Computed values

According to r²SCAN, KTl2GaF6 [Fm-3m, no. 225] has a first-neighbor distance r(Ga–F) of 1.89 Å, a first-neighbor distance r(K–F) of 2.50 Å and a first-neighbor distance r(Tl–F) of 3.12 Å.

At the r2SCAN+rVV10 level, C24H16N2 [P-1, no. 2] shows a first-neighbor distance r(C–H) of 1.08 Å, a first-neighbor distance r(C–N) of 1.16 Å and a distance between nearest carbon atoms of 1.36 Å.